Simulation summary

We ran DFT (r2SCAN) on the La_{V} defect (site 3 of 3) in V5S8 (C2/m, monoclinic) (1 in 10) and found that its lattice constant a is 10.91 angstrom, its unit-cell edge length b is 7.128 angstrom, its c-axis lattice parameter is 8.082 angstrom, its average bond length at the dopant site (6 nearest neighbors) is 2.831 angstrom and its change in average atomic volume is 8.441 %.

We ran hybrid DFT (HSE06) on the Cu_{Al} defect (site 2 of 2) in D022 NbAl3 (1 in 27) and found that its ΔE_sub is 0.93 eV.

When Ru substituting for Ga in delafossite CuGaO2 (R-3m) (25% Ru) is calculated with hybrid DFT (HSE06), the lattice constant a is 3.028 angstrom, the c-axis lattice parameter is 17.08 angstrom, the average bond length at the dopant site (6 nearest neighbors) is 2.052 angstrom and the change in average atomic volume is 2.399 %.

When the (100) surface of Ag2GaBO4 (I-4) (12.1 Å film) is calculated with DFT (r2SCAN), the electron affinity χ is 4.62 eV.

When the (100) surface of InAl2NP2 (I-4m2) (3.7 Å film) is calculated with hybrid DFT (HSE06), the electron affinity χ is 3.50 eV.

When the Pb_{In} defect (6-fold site) in a sheet of In3Se4 (1 in 12) is calculated with r²SCAN+rVV10, the work function φ is 5.15 eV.

When the Ga_{B} defect in Ta3B2 (P4/mbm, tetragonal) (12.5% Ga) is calculated with BEEF-vdW (remark: doubtful: the average over energy may be far from the value at the Fermi level itself, and can even change the other way), the electronic DOS in a window of about ±0.4 eV centered on the Fermi energy is 0.309 states/eV per atom.

When the Co_{Ni} defect in Ca4Ni (R-3m, rhombohedral) (1 in 7) is calculated with r²SCAN+rVV10, the electronic DOS in a window of about ±0.4 eV centered on the Fermi energy is 0.697 states/eV per atom.

When TaMo(100) (P4/nmm, tetragonal) (6.4 Å film) is calculated with DFT-PBEsol (remark: doubtful), the electronic DOS in a window of about ±0.2 eV centered on the Fermi energy is 1.132 states/eV per atom.

We ran mBEEF on VW3CN3(11-20) (P3m1, trigonal) (7.1 Å film) (remark: doubtful: it includes the strain energy of another functional's geometry) and found that its surface energy is 2.51 J/m².

When the neutral Vac_{Nb} defect in NbMo2Pt (P4_2/mmc, tetragonal) (32-atom cell) is calculated with DFT-PBEsol, the electronic DOS in a window of about ±0.4 eV centered on the Fermi energy is 1.064 states/eV per atom.

We ran hybrid DFT (HSE06) on the Si_{As} defect (8-fold site) in La2Ir4InAs3 (P-4m2, tetragonal) (1 in 12) and found that its electronic DOS in a window of about ±0.4 eV centered on the Fermi energy is 0.372 states/eV per atom.

We ran DFT (LDA) on the (110) surface of Bi3InTe6 (Cmc21) (9.6 Å film) and found that its electron affinity χ is 4.75 eV.

We ran r²SCAN+SOC on the neutral H_{i} defect in Ba2PdAg3Sb4 (P-4m2, tetragonal) (30-atom cell, from the pure elements) (remark: doubtful: it includes the strain energy of another functional's geometry) and found that its defect formation energy is 0.30 eV.

We ran HSE06+D3 on a free-standing 2D crystal of HfZr3S8 (R-3m, rhombohedral) (1 layer) and found that its electron affinity χ is 5.08 eV.

We ran HSE12s on a neutral Se vacancy in a sheet of Ge2SSe (32-atom cell) and found that its ionisation energy is 4.73 eV.

We ran DFT-PBEsol on TaRu2Fe (Fm-3m, cubic) and found that its computed band gap is 0.00 eV.

We ran HSEsol on the neutral Pd_{In} defect in Pd5InGe (P4/mmm, tetragonal) (28-atom cell) and found that its electronic DOS in a window of about ±0.4 eV centered on the Fermi energy is 0.319 states/eV per atom.

We ran DFT (LDA) on CaPdNiP2(100) (I-4m2, tetragonal) (8.0 Å film) and found that its work function φ is 4.17 eV.

When the H_{O} defect (site 2 of 3) in CaSeO3 (P2_1/c, monoclinic) (1 in 24) is calculated with r²SCAN+rVV10, the total spin moment per cell is 1 μB and the maximum atom-resolved spin moment is 0.237 μB.

When the Ga_{Sb} defect in Au2Sb (P6_3/mmc, hexagonal) (1 in 8) is calculated with DFT (r2SCAN), the lattice constant a is 4.111 angstrom, the c-axis lattice parameter is 8.821 angstrom, the average bond length at the dopant site (6 nearest neighbors) is 2.711 angstrom and the change in average atomic volume is -1.908 %.

When the Ga_{Zn} defect (site 2 of 4) in BeZn7Te8 (Amm2, orthorhombic) (1 in 14) is calculated with DFT (r2SCAN), the lattice constant a is 8.641 angstrom, the unit-cell edge length b is 8.588 angstrom, the c-axis lattice parameter is 12.11 angstrom, the average bond length at the dopant site (4 nearest neighbors) is 2.792 angstrom and the change in average atomic volume is 1.115 %.

We ran B3LYP on the Be_{Mg} defect (6-fold site) in Mg2ZnAs2 (P3m1, trigonal) (1 in 12) and found that its computed largest gap near EF is 1.626 eV and its computed E_gap (HOMO-LUMO) is 1.626 eV.

When VSn2 (I4/mcm, tetragonal) is calculated with HSE12s, the electronic DOS in a window of about ±0.2 eV centered on the Fermi energy is 0.556 states/eV per atom.